Calculated properties

* luzonite Ga3AlAs4 [P-43m], Sc on Ga's site, an ordered alloy, with the pure elements as reservoirs: rev-vdW-DF2 with HSE06 band edges (remark: not checked against measurements) formation energy with Fermi level in mid gap -0.46 eV, most stable charge with Fermi level in mid gap 0.00 e
* YAG (Y3Al5O12) [Ia-3d], Br on O's site, with the pure elements as reservoirs: rev-vdW-DF2 with HSE06 band edges (remark: not checked against measurements) formation energy with Fermi level in mid gap 5.88 eV, most stable charge with Fermi level in mid gap 1 e
* sphalerite (zinc sulfide), bismuth at the zinc position (BiZn), atoms exchanged with reservoirs of the pure elements: rev-vdW-DF2 with HSE06 band edges (remark: not checked against measurements) formation energy with Fermi level in mid gap 2.68 eV, most stable charge with Fermi level in mid gap 1 e
* silicon carbodiimide nitride (Si₂CN₄) [Aea2], interstitial platinum (Ptᵢ), atoms exchanged with reservoirs of the pure elements: HSE06 (remark: a lower state may be missing; a hybrid suits this metal reservoir poorly; not checked against measurements) formation energy with Fermi level in mid gap 3.02 eV, most stable charge with Fermi level in mid gap 0.00 e, formation energy with Fermi level at valence band top (charge +2) -0.61 eV, formation energy with Fermi level at valence band top (charge 0) 3.02 eV, formation energy with Fermi level at valence band top (charge -1) 6.79 eV, formation energy with Fermi level at valence band top (charge -2) 10.62 eV